Computed values

| formula | space group | functional | calculated band gap [eV] |
|---|---|---|---|
| Al<sub>3</sub>La<sub>3</sub>O<sub>18</sub>ReSr<sub>3</sub>Ti<sub>2</sub> | Cm | HSE | 2.51 |